Simulation summary

formula  symmetry  system  method  remark  result  experiment
ordered Sn0.25Si0.5Ge0.25O2  P-1  -  rigid-ion Morse (force field)  -  shear sound speed (polycrystalline) 5.009 km/s; θD from the mean sound velocity 786.2 K  -
HfCo  -  thin film exposing the (110) face, ~9 Å thick, outermost Hf replaced by Fe  PBE  -  net magnetic moment μ 1.22 Bohr magnetons per atom  -
Zn4ZrSb2As2  P4/mmm  -  PBEsol  -  density of electronic states g(E) within roughly 0.4 eV on either side of the Fermi level 0.302 states/eV per atom  -
bismuth antimonide  R3m  neutral Bi vacancy, 32-atom supercell  PBEsol  -  average outward movement of the atoms coordinating the defect site -0.305 angstrom; max. displacement of host atoms 0.729 angstrom  -
ordered Ga0.8Al0.2P(100) surface  Imm2  5.8 Å thin film  HSE06@PBE  -  E_vac − E_CBM 4.80 eV  -
chalcopyrite silver gallium telluride  -  Cd-on-Ga substitution, 1/8 substitution  PBEsol  doubtful  substitution energy 0.38 eV  -
Hf2ZrCN2  P3m1  neutral N self-interstitial, 24-atom cell, chemical potentials of the pure elements  r²SCAN  doubtful: it includes the strain energy of another functional's geometry  formation enthalpy 2.63 eV  -
SnPtS2Se2  Pm  two-dimensional crystal, 2-layer  r²SCAN  doubtful  E_vac − E_CBM 4.59 eV  -
corundum-type titanium(III) oxide  R-3c  -  LDA  -  density of electronic states g(E) within roughly 0.4 eV on either side of the Fermi level 0.499 states/eV per atom  -
TaNbCN(010) surface  Cm  4.5 Å thin film  LDA  doubtful: it includes the strain energy of another functional's geometry  surface formation energy 3.36 J/m2  -
rock-salt NbC  Fm-3m  (001) surface, 4.4 Å film  LDA  -  work function Φ 3.73 eV  NbC (Fm-3m): work function 4.02 eV (298 K)
cadmium stannate  -  thin film exposing the (010) face, approximately 10 Å thick  AM05  -  E_vac − E_VBM 5.84 eV  -
ordered Mg0.375Zn0.625O  Imm2  La-on-Mg substitution (site 2 of 3), 1/6 substitution  PBE+D3(BJ)  -  substitution energy -0.06 eV  -
2H-SiC  P63mc  (10-10) surface, 13.4 Å film, hydrogen-capped  LDA  -  E_vac − E_CBM 2.36 eV  -
germanium nitride  I-43d  C-on-N substitution, 6.25% C-doped  r2SCAN+D3(BJ)  -  net μ_spin per cell 1 Bohr magnetons; maximum local spin moment 0.460 Bohr magnetons  -
SrCu2N2  P2/m  (110) surface, 5.0 Å film  MACE-MPA-0 (machine-learned potential)  -  surface formation energy 0.19 J/m2  -
ordered Ge0.75Si0.25  R3m  neutral Si vacancy, 28-atom supercell  PBE  -  calculated largest Eg near the Fermi energy 0.244 eV; calculated E_LUMO − E_HOMO 0.000 eV  -
SrCaTiSnO6  Pmmm  -  vdW-DF-C09  -  hole conductivity effective mass (directional harmonic mean) 1.129 m₀  -
face-centered cubic rhodium(111) surface  -  6.6 Å thin film  MEAM (force field)  -  surface formation energy 2.60 J/m2  -
ordered ZnSi0.5Ge0.5N2  Pc  -  HSE06  doubtful: it includes the strain energy of another functional's geometry  alloy formation enthalpy from the Pna21 parent compounds ZnGeN2 and ZnSiN2 2.263 meV atom⁻¹  -
Ga2AlP2As  P3m1  neutral Al vacancy, 24-atom cell, chemical potentials of the pure elements  LDA  doubtful  formation enthalpy 3.57 eV  -
β-silicon nitride  -  C-on-N substitution (site 1 of 2), 1/16 substitution  PBEsol  -  a-axis lattice constant 7.690 angstrom; lattice parameter c 2.906 angstrom; average of the 3 shortest interatomic distances from the doping site 1.815 angstrom; relative change in mean atomic volume 1.432 %  -
Sc2AlN3(110) surface  I4/mmm  8.8 Å thin film  PBE  -  average nearest-neighbor distance 2.077 angstrom; geometric slab thickness excluding atomic radii 6.615 angstrom; minimum nearest-neighbour distance 2.006 angstrom  -
Y3In2Ga3N8  Cm  -  PBE  -  hole conductivity effective mass (directional harmonic mean) 1.460 m₀  -